Simulation summary

TM run on MgTiPtPd (No. 216), neutral platinum-on-magnesium antisite, 32-atom supercell finished: density of states N(E) averaged over approximately EF ± 0.4 eV = 0.756 states/eV per atom
r²SCAN run on La2Pd3ZnSn4 (No. 21), silver incorporated on the palladium sublattice (5-fold site), site fraction 1/9 finished: density of states N(E) averaged over approximately EF ± 0.4 eV = 0.411 states/eV per atom